DFT results

tetragonal manganese aluminum carbide (Mn₄Al₄C) in I4/mmm; GGA-PBE; calculated band gap: 0.00 eV
tetragonal thallium mercury fluoride (TlHgF₂) in I4/mmm; r²SCAN; calculated band gap: 2.31 eV
orthorhombic DySI in Pmmn; HSE (remark: 4f levels left out); calculated band gap: 3.40 eV
monoclinic scandium hafnium titanium nitride (ScHf₂TiN₅) in Cm; HSE; calculated band gap: 1.88 eV